Calculated properties

At the B3LYP-D4/C-PCM level, the first transition state for Al-O bond cleavage by HF with H₃O⁺ in the Al₂O₃ cluster model AlCl₂(H₂O)-OAl(OH)₂(H₂O) in water (3 further explicit waters, etchant at 1 mol/L, its parts already together, a path on which the metal first binds the new group; at this point: Al-F forms and H transfer) shows an Al-O bond distance (bond to the leaving group) of 1.793 Å, a magnitude of the imaginary frequency ν‡ of 162 cm⁻¹, an Al-F distance (forming bond) of 2.543 Å and an angle of the bond being formed to the leaving-group bond of 79 °.